Calculated properties

MACE-MPA-0 (machine-learned potential) predicts that MoCo2 (space group Fd-3m) has a min. optical phonon freq. at Γ (imag. as negative) of 21.74 cm^-1.

DFT-PBEsol predicts that ZrSi2O6 (space group C222) (-1.2% biaxial strain in the (001) plane) (remark: doubtful) has a direction-averaged hole mass mh (harmonic mean) of 1.932 mₑ.

DFT-PBEsol gives Ni3Co (space group I4/mmm) (uniaxial strain ∥ [001]: +2%) a net magnetic moment μ of 0.89 Bohr magnetons per atom. Measurements on unstrained Co0.25Ni0.75 (alloy, Fm-3m) find a saturation moment per atom of 0.89 μB.

DFT-PBEsol predicts that a two-dimensional (2D) nanosheet of GeSSe (remark: doubtful) has an IP of 5.91 eV.

DFT (LDA) predicts that CoCuMg14O16 (space group P4/mmm) (remark: doubtful) has an average DOS within approximately ±0.4 eV of the Fermi level of 0.119 states/eV per atom and a near-EF spin polarization of -7.44 %.

MACE-MPA-0 (machine-learned potential) predicts that ZrIn2SnO6 (space group R32) has a min. optical phonon freq. at Γ (imag. as negative) of -258.2 cm^-1.

DFT-PBE predicts that PtNa2O3 (space group Fddd) (ε_biax = -2% in the (001) plane) has a direction-averaged hole mass mh (harmonic mean) of 1.947 mₑ, an energy relative to the unstrained structure of 6.175 meV per atom and a mean in-plane stress σ∥ (positive = tensile) of -4.148 GPa.

DFT (LDA) gives SnPb2S3 (space group I4/mmm) (at a pressure of 1 GPa) a mean atomic volume of 24.4 Å³/atom.